DFT results

Within HSEsol, Cs2HgSe2 (I4/mmm) is found to have a magnetic moment per atom of 0.00 Bohr magnetons per atom.
orthorhombic Sr2CdP2 (#36) was studied in r2SCAN+rVV10, where its magnetic moment per atom equals 0.00 Bohr magnetons per atom.
orthorhombic MnPd2Cu5 (#55) was studied in OFR2, where its magnetic moment per atom equals 0.00 Bohr magnetons per atom.
Within r2SCAN+rVV10, monoclinic cobalt diantimonide (#14) is found to have a magnetic moment per atom of 0.00 Bohr magnetons per atom.